In2SbP in Cm was studied in r2SCANh (remark: doubtful: it includes the strain energy of another functional's geometry), where its enthalpy of mixing ΔH_mix from the P63mc end members InSb and InP equals 57.09 meV atom⁻¹.